Computed values

r2SCAN+rVV10 gives the (010) facet of KAuCdS2 (space group P2/c) (21.4 Å film) an IP of 5.1 eV. r2SCAN gives the (110) surface of MgInBi (space group F-43m) (12.4 Å film) an average nearest-neighbor distance of 2.991 Å, a film thickness measured between the outermost atomic centers of 9.912 Å and a shortest interatomic distance of 2.908 Å. HSE06 gives the (001) facet of Zr3Zn2O (space group P4_132) (5.4 Å film) a density of states N(E) averaged over approximately E_F ± 0.2 eV of 0.523 states/eV per atom. WC gives Sc6InGaN8 (space group C2) (remark: doubtful: it includes the strain energy of another functional's geometry) an energy relative to the composition-weighted average of Sc3InN4 and Sc3GaN4 in their C2/c forms of 7.035 meV atom⁻¹. r2SCAN gives a V_Al^0 center (next to 6 Al, 2 Cu and 4 Mo) in Mo4NiCuAl10 (space group Pmmm) (32-atom cell) a mean outward displacement of first-shell atoms from the defect site of -0.047 Å and a maximum host-atom displacement Δr_max of 0.154 Å. HSE06 gives the (10-10) facet of Mg2Ir3Sb (space group P-3m1) (7.7 Å film) a work function of 4.2 eV. PET-OMAD-S (machine-learned potential) predicts that ordered BaSe0.8Te0.2 (space group Immm) has an enthalpy of formation of -2.0 eV atom⁻¹. r2SCAN gives the (11-20) surface of SnGe4Se4Te (space group R3m) (4.0 Å film) a surface energy γ of 0.2 J/m².